First-principles data

WC gives trigonal Ti3ZrBi2P2 in P-3m1, #164 (P3m1 order with 4% unlike pairs) (remark: doubtful: a label or description may not fit the structure that was computed) a density of states within about 0.4 eV of the Fermi level of 0.528 states/eV per atom.